Simulation summary

Compound & Space group & Case & Functional & Remark & Result \\
\hline
zircon-type HfO₄Si & - & F–Ti complex (FO–TiHf), in its lowest form at each charge & DD-r²SCAN & not checked against measurements & V_rel (q = -1, EF = VBM) 5.8 Å3; relaxation volume (charge state -1, electron reservoir at the CBM) 1.9 Å3 \\
HfO2 & Pca21 & C on O's site next to Mg on Hf's site, charge +4, at a 4-fold site of O, C1 symmetry, local vibrational mode: the 3rd highest of 4, mostly of atoms other than the defect's C and Mg & RPBE at r²SCAN's lattice & its lab check passed, but had no case like this & harmonic wavenumber 1050 cm^-1 \\
amorphous phase of In-Ga-Zn-O with 5:1:6 cation stoichiometry & - & O atom (bonded to 2 In and 2 Zn; 3.62 Å from the defect) at an O vacancy (charge +2; the missing O was bonded to 2 In and 2 Zn; nearest metals Zn at 2.1 Å, In at 2.2 Å, In at 2.6 Å, Zn at 2.8 Å and Zn at 3.1 Å) & r²SCAN & such values missed their lab check; a learned potential made the glass & C_Q (e²qQ/h) of ¹⁷O 2.01 MHz; quadrupole asymmetry parameter η 0.55 \\
wurtzite AlN & P63mc & Zr on Al's site next to Zr on Al's site, charge +1, spin 1/2, about Cs symmetry & HSE06 & - & combined contribution of all aluminum atoms to the net spin magnetisation 0.12 electrons; combined contribution of all nitrogen atoms to the net spin magnetisation 0.28 electrons; combined contribution of all zirconium atoms to the net spin magnetisation 0.60 electrons \\
chlorine-covered α-cristobalite SiO₂(101) at 4.9 Cl atoms/nm² & - & etch step (*O)SiCl3 + HCl(g) + H2O(g) → *OH + H2O(g) + SiCl4(g) (HCl breaking the last Si-O back bond, with H2O as the proton's relay; once the site has reacted with 2 HCl), 1.63 nm² cell & r²SCAN+rVV10 & this method missed its lab check on barriers & reaction barrier measured from the adsorbed initial state 1.56 eV; transition-state energy relative to the separated reactants 0.85 eV; reverse activation energy relative to the adsorbed products 1.58 eV; ΔE_overall (maximum of later-state minus earlier-state energy, incl. desorption) 1.56 eV \\
O diffusion along the Σ19 (116)[1-10] symmetric tilt grain boundary in bcc Mo & - & - & RPBE & the same calculation in r2SCAN missed its lab check & energy penalty for substitutional occupancy by O relative to its most stable state there 0.95 eV; excess energy of O on an interstitial site over the most favorable O configuration there 0.00 eV \\
single Os atom adsorbed on W(100) & - & - & transition-state theory on RPBE with r²SCAN+rVV10's prefactor & the same calculation in r2SCAN+rVV10 missed its lab check on barriers & k_hop,2 per path, second-easiest direction (T = 25 °C) 2.8e-18 s⁻¹; k_hop,2 per path, second-easiest direction (T = 100 °C) 2.8e-12 s⁻¹; k_hop,2 per path, second-easiest direction (T = 250 °C) 2e-05 s⁻¹; k_hop,2 per path, second-easiest direction (T = 400 °C) 0.12 s⁻¹ \\
Ruddlesden-Popper Ba4Ti3O10 & - & (001) film at 0% biaxial strain, space group Fmm2, the ideal Ruddlesden-Popper cell's axes a ≤ b & r²SCAN+rVV10 & not checked against measurements; the cell is polar, so this may be a frozen ferroelectric's response & ionic polarisation using formal charges 15.7 μC/cm² \\
Ru(10-10) + 2.2 S/nm² (adsorbed on the bare surface) & - & 0.92 nm² cell & r²SCAN+rVV10 & r2SCAN+rVV10's magnetism here may be an artefact; this method missed its lab check on level shifts & electron work function 4.87 eV; work function change relative to the unmodified surface 0.01 eV \\
NiCl₂(ads) on NiSi₂(111) with Si termination and a precoverage of 15.6 Si/nm² & - & 1.15 nm² cell & RPBE//rev-vdW-DF2 & the same calculation in rev-vdW-DF2 missed its lab check on clean surfaces; an adsorbed state may be short-lived; it may split as it lands & ΔE_ads (negative for stable adsorption) -2.14 eV; change in adsorbate binding energy from the clean surface (positive = weakened, negative = strengthened) 0.00 eV \\
rutile SnO2 & P42/mnm & Ca on Sn's site, charge +1, spin 3/2, about Cs symmetry, nucleus: O with 2 Sn at 2.13 to 2.14 Å and 1 Ca at 2.32 Å, with the most spin, mean of 3 alike & r²SCAN on HSE06 geometries & the ground state is unsure & electric quadrupole interaction constant eQV_zz/h of O-17 -11.0 MHz; site spin magnetisation (Voronoi-cell integration) 0.741 electrons \\
amorphous phase of In-Ga-Zn-O with 2:1:2 cation stoichiometry & - & O atom (bonded to 2 In, 1 Ga and 1 Zn; 3.81 Å from the defect) at interstitial H (charge -1; as a hydroxyl; nearest metals In at 2.7 Å, Zn at 2.7 Å, Zn at 2.7 Å, Ga at 2.9 Å and Zn at 3.0 Å) & r²SCAN & such values missed their lab check; a learned potential made the glass; metals trap two of the electrons, and in HSE06 such forms are almost never as stable as charge +1; includes a lasting rearrangement of the glass & C_Q (e²qQ/h) of ¹⁷O -2.20 MHz; quadrupole asymmetry parameter η 0.38 \\
bare Cu(111) surface & - & N atom (bonded to H, C and Si) of intact adsorbed SiH2(NHtBu)2, coverage 0.67 per nm² & r²SCAN on r²SCAN+rVV10 geometries & - & net Bader charge of the nitrogen atom in the ground state -1.58 e; q_Bader(N) with the core hole (hole charge included) -1.39 e; increase in the adsorbate's Bader electron population with the core hole (an overestimate of the charge transfer) 0.56 \\
hydroxylated α-Al2O3(0001), with 15.3 bridging OH per nm² & - & C atom (in C10H24N3W; bonded to 3 H and C; one of 6 alike) of the adsorbed product of the step O-H* + W(NtBu)2(NMe2)2 → O-W(NtBu)2(NMe2)* + HNMe2, coverage 0.73 per nm² & r²SCAN ΔSCF on r²SCAN+rVV10 geometries & its lab check passed, but had no case like this; the product may have lower forms & C 1s core ionization energy (relative to the vacuum level of the surface with no adsorbate, calibrated using one experimental peak) 288.56 eV \\
Cu₂O & #224 & Cl-for-O substitution (ClO), net spin 1 μB at charge 0 and 0 μB at charge -1, in a metastable form at charge 0 & HSE06 & it has rearranged away from the named sites; one charge is never the lowest (negative U) & generalised configuration coordinate offset ΔQ between the 0 and -1 charge states 9.21 amu^½ Å; largest atom displacement on changing charge state, 0/-1 0.66 Å \\
Sc,W co-doped antipolar orthorhombic Pbca ZrO₂ with 12.5% Sc and 6.25% W on the cation sites & - & stress-free, one quasi-random Zr26Sc4W2O64 cell & r²SCAN+rVV10 & not checked against measurements & smallest pseudocubic lattice constant 5.012 Å; intermediate pseudocubic lattice parameter 5.066 Å; pseudocubic long-axis length 5.239 Å \\